Calculated properties

Crystal & Space group & Functional & Remark & Result \\
\hline
hexagonal Ta₄AuSiC₂ & P6̄m2 & r2SCAN+SOC & - & N(E) within ~0.2 eV of EF 0.397 states/eV per atom \\
trigonal MgHg₅Se₄Te₂ & P3m1 & SCAN0 & - & calculated band gap Eg 0.58 eV \\
RbCsMgBrCl3 & I4mm & DFT (PBEsol) & without LO-TO splitting & highest optical phonon frequency at Γ 258 cm-1 \\
orthorhombic ZrW₃B₄ & Pmm2 & DFT (PBEsol) & - & heat of formation -0.54 eV atom⁻¹ \\